Task: estimate the r2SCAN result for CaGaC3 (R-3m).
Answer: shear modulus 83 GPa and elastic modulus (E) 201 GPa

Q: What does DD-r²SCANH with spin-orbit coupling give for ordered RbTa0.5Nb0.5O3 (I4mm)?
A: The offset of the lowest direct gap above the band gap computed with DD-r²SCANH is 0.00 eV.

Q: What does PBEsol give for Sc4Si7 (Pmm2)?
A: The ρ is 3.46 g/cm³ and the total DOS at the Fermi energy is 0.27 per eV per atom.

Q: What does HSE06 give for Sr8BiSb3Se2 (C2)?
A: The computed energy gap is 1.64 eV.

Q: What does HSE06 give for GeSi2N4 (R-3)?
A: The computed direct gap Eg^dir is 5.43 eV and the computed Eg (with SOC) is 5.30 eV.

Task: estimate the r2SCAN result for ordered Sr2AgHg0.5Cd1.5V3O12 (C2/c) (temperature: 300).
Answer: largest eigenvalue of κ_lat (r2SCAN, phonon BTE, T = 300 K) 1.05 W/(m K), r2SCAN-BTE orientationally averaged lattice thermal conductivity at 300 K in the isotopically pure limit 0.99 W/(m K), four-phonon contribution to the total scattering rate of heat-carrying phonons at 300 K (BTE, r2SCAN) 17.7 %, phonon mean-free-path at a normalised accumulated thermal conductivity of 0.5 at 300 K (Peierls–Boltzmann equation, r²SCAN) 2.3 nm, κph,a (300 K, r2SCAN BTE) 1.05 W/(m K) and component of the lattice thermal conductivity tensor along b at 300 K (DFT-r2SCAN, BTE) 1.04 W/(m K)

Task: estimate the PBEsol result for MgZn2Al2Ge2 (P-3m1).
Answer: formation energy from the elements -0.05 eV per atom

Q: What does r²SCAN+U+rVV10 give for the (111) surface of Cu(CO2)(BF4) (C2)?
A: The γ_surf is 0.03 J/m².